According to r2SCAN, Ni3Ga7 (Im-3m) has a D(E) averaged from about 0.4 eV below to about 0.4 eV above E_F of 0.246 states/eV per atom.
According to PBEsol, Ca at the Pd position in PdTe2 (P-3m1) (1 out of 9) has a D(E) averaged from about 0.4 eV below to about 0.4 eV above E_F of 0.557 states/eV per atom.
According to HSE06+D3(BJ), W at the Ta position in Ta2CSb2 (R-3m) (1 out of 14) has a D(E) averaged from about 0.4 eV below to about 0.4 eV above E_F of 0.355 states/eV per atom.
At the r2SCAN level, tetragonal CeC2 (remark: doubtful: the average over energy may be far from the value at the Fermi level itself, and can even change the other way) shows a D(E) averaged from about 0.2 eV below to about 0.2 eV above E_F of 1.408 states/eV per atom.
According to PBEsol, Au5CuSn6 (P-31m) has a cell volume per atom of 21.8 A^3/atom.
According to HSE06, ScNbO4 (C2/c) has an enthalpy of formation of -3.19 eV per atom.
At the r2SCAN level, Mg5CdGa2 (Amm2) (remark: doubtful: the cell and its end members may not have kept one structure) shows a mixing enthalpy with respect to Cmcm Mg3Ga and Cmcm Cd3Ga of -16.00 meV/atom.
According to v2-sregTM, a neutral In monovacancy (site 2 of 2) in Ca9In3N2 (P-3m1) (supercell of 28 atoms) (remark: doubtful: the average over energy may be far from the value at the Fermi level itself, and can even change the other way) has a D(E) averaged from about 0.4 eV below to about 0.4 eV above E_F of 0.665 states/eV per atom.
According to PBEsol, a (100)-oriented MnFe3 surface (I4/mmm) (film thickness 6.9 Å) (remark: doubtful) has a WF of 4.80 eV.
At the r2SCAN-L level, Sb substituting for Se in Y4SiAs2Se (I-4m2) (1 in 8) shows a D(E) averaged from about 0.4 eV below to about 0.4 eV above E_F of 0.232 states/eV per atom.
According to GAM, Cl at the F position (next to 1 Zn) in Fr2ZnF4 (I4/mmm) (1 out of 20) (remark: doubtful: it includes the strain energy of another functional's geometry) has a substitutional energy of 2.11 eV.
According to PBEsol, a (001)-oriented CaAgGa4 surface (C2/m) (film thickness 15.5 Å) has a calculated bandgap of 0.00 eV.
According to r2SCAN, RuNiSi (Pnma) has an enthalpy of formation of -0.53 eV per atom.
According to r2SCAN, Bi2S2Se (Immm) has an average electron effective mass of 0.18 mₑ.
According to PBEsol, BaAgGa3 (I4mm) has a D(E) averaged from about 0.2 eV below to about 0.2 eV above E_F of 0.421 states/eV per atom, a shear modulus (VRH average) of 27.99 GPa, an aggregate Young's modulus Y (VRH) of 72.16 GPa, an elastic stiffness c11 of 91.28 GPa, an elastic stiffness c12 of 25.80 GPa and an elastic stiffness c13 of 49.14 GPa.
According to HISS, a (100)-oriented Co3Pd surface (I4/mmm) (film thickness 5.4 Å) (remark: doubtful: the run may have ended in a false, metastable or unconverged electronic or spin state) has a D(E) averaged from about 0.2 eV below to about 0.2 eV above E_F of 0.259 states/eV per atom, a spin polarisation near the Fermi level of -17.03 % and a maximum local spin moment of 2.538 μ_B.
At the r2SCAN level, Al substituting for Si in Ge5Si (P31m) (1 in 6) shows a cell parameter a of 6.881 angstrom, a c of 6.563 angstrom, an average nearest-neighbor distance at the 4-coordinate dopant site of 2.440 angstrom and a per-atom volume change ΔV/V_0 of 0.651 %.
At the HSE06 level, a (010)-oriented film of Ge3O4 (ca. 12 Å thick, outermost oxygen exchanged for sulfur) shows an IP of 5.43 eV.
At the LDA level, a neutral interstitial O atom in TiAl7 (Fm-3m) (supercell of 32 atoms) shows a D(E) averaged from about 0.4 eV below to about 0.4 eV above E_F of 0.551 states/eV per atom.
At the PBEsol level, a neutral Pb antisite on the Te site (site 4 of 7) in Pb3CdSn3Te7 (P1) (28-atom supercell, referenced to the pure elements) shows a formation energy E_f of 1.81 eV.
At the PBEsol level, vanadium at the W position in W4Mo5 (I4/mmm) (dopant: V, 25%) shows a D(E) averaged from about 0.4 eV below to about 0.4 eV above E_F of 0.531 states/eV per atom.
At the HSE06 level, a (11-20)-oriented Zr3TaC2N2 surface (R-3m) (film thickness 8.0 Å) shows a WF of 2.86 eV.
According to HSE06, Au substituting for V in C15 TaV2 (Fd-3m) (1 in 16) (remark: doubtful: it includes the strain energy of another functional's geometry) has a substitutional energy of -1.17 eV.
According to r2SCAN, Cu2PtNiAl4 (P4/mmm) has an elastic stiffness c33 of 189.7 GPa, an elastic stiffness c44 of 112.0 GPa, a mixing enthalpy with respect to P4/mmm Pt3NiAl4 and P4/mmm Cu3NiAl4 of -29.78 meV/atom, a Poisson's ratio (Hill) of 0.333, an isotropic aggregate V_P of 5.623 km/s and a polycrystalline transverse sound velocity of 2.813 km/s.
According to SevenNet-l3i5 (machine-learned potential), Al at the In position (site 3 of 3) in Sc3In5 (Cmmm) (1 out of 20) has a substitutional energy of 0.03 eV.
According to PBEsol+DMFT, Mg14NbGa (P-6m2) has a maximum dynamically screened moment of a d shell in the paramagnetic state of 0.513 μ_B and a largest instantaneous d-electron local moment of 2.000 μ_B.
At the LDA level, Sb at the Te position in Ga2TeSe (P-6m2) (1 out of 8) (remark: doubtful: it includes the strain energy of another functional's geometry) shows a substitutional energy of 1.10 eV.
At the r2SCAN+D3(BJ) level, Pd8CdGa3 (P1) shows a calculated bandgap of 0.00 eV.
At the r2SCAN level, a (10-10)-oriented D019 Ni3In surface (film thickness 4.6 Å) shows a total magnetic moment per atom of 0.37 μB per atom.
At the vdW-DF level, Pb at the Sr position (10-fold site) in SrRuO3 (C2221) (1 out of 8) (remark: doubtful: it includes the strain energy of another functional's geometry) shows a substitutional energy of 4.62 eV.
According to BEEF-vdW, a (11-20)-oriented Hg2Zn3Se2Te3 surface (R3m) (film thickness 8.6 Å) (remark: doubtful: it includes the strain energy of another functional's geometry) has a surface energy per unit area of 0.22 J/m^2.
According to AM05, a (010)-oriented HfTiGe4 surface (Amm2) (film thickness 7.4 Å) has a WF of 4.29 eV.